According to r²SCAN+rVV10 with HSE06 band edges, trigonal CaCd2P2(0001) on top of orthorhombic Sb2S3(100) has a valence offset (film less substrate) of 1.03 eV and a conduction offset (film less substrate) of 0.86 eV.
At the r²SCAN+rVV10 level, chalcopyrite MgGeP2(110) on top of tetragonal CuAlSe2(110), fit 3 (remark: this method missed its lab check) shows a valence offset (film less substrate) of -0.51 eV and a conduction offset (film less substrate) of -0.35 eV.